| Formula | Space group | System | measured | Theory | Remark | Result |
|---|---|---|---|---|---|---|
| PbZnSe2 | Cm | - | - | PBEsol | - | orientationally averaged effective hole mass (harmonic average) 0.393 mₑ |
| ZnSe | P63mc | - | ZnSe (F-43m): band gap 2.82 eV | HSE06 | - | calculated VBM–CBM gap 2.45 eV |
| MoTi2Mg | P4/mmm | - | - | r²SCAN | - | ΔEf -0.03 eV/atom |
| In3Al2AsSb4 | R3m | at 2 GPa | - | PBEsol | without LO-TO splitting | ω_max(Γ) 357 cm⁻¹ |
| Cu2Ta | Fmmm | - | - | LDA | - | density of states within about 0.4 eV of the Fermi energy 0.691 states/eV per atom; Γ-point frequency of the computational cell's topmost phonon branch 250.7 cm⁻¹ |
| YTeBr | P4/nmm | - | - | r²SCAN | - | ΔEf -1.81 eV/atom |
| Mo2W2NbTa3 | I4mm | - | - | LDA | doubtful: it includes the strain energy of another functional's geometry | ΔEf -0.12 eV/atom |
| SnMnNa2S4 | I-4 | - | - | LDA | - | largest local magnetic moment (spin contribution) 3.930 μB |
| InNiPdSc | F-43m | - | - | MACE-MPA-0 (machine-learned potential) | - | lowest Γ-point phonon frequency excluding acoustic modes (imaginary reported as negative) 95.36 cm⁻¹ |
| Mg3Rh2Ni | Cmmm | - | - | PBEsol | - | mean atomic volume 14.3 Å^3/atom |
| Pb2CdSnTe4 | P4mm | - | - | LDA | - | ΔEf -0.30 eV/atom |
| BiCa2SbO6 | R-3 | - | - | PBEsol | - | mean atomic volume 14.0 Å^3/atom |
| ZnMgSSe | R3m | (10-10) biaxial strain, ε = +1.5% | - | r²SCAN | - | out-of-plane strain ε⊥ for the (10-10) orientation -1.312 % |
| WPtAu | P4/nmm | - | - | MACE-MPA-0 (machine-learned potential) | - | isotropic shear modulus μ (Hill approximation) 53.64 GPa; isotropic Young's modulus in the Voigt–Reuss–Hill (VRH) scheme 147.7 GPa; elastic constant C11 333.6 GPa; elastic constant C12 145.3 GPa; elastic constant C13 150.5 GPa; elastic constant C33 251.3 GPa |
| Ni2Y2CSi2 | C2/m | pressure: 1.5 GPa | - | HSE06 | - | calculated VBM–CBM gap 0.00 eV |
| Al6P3As2Sb | P-4m2 | - | - | r²SCAN | - | orientationally averaged effective hole mass (harmonic average) 0.387 mₑ |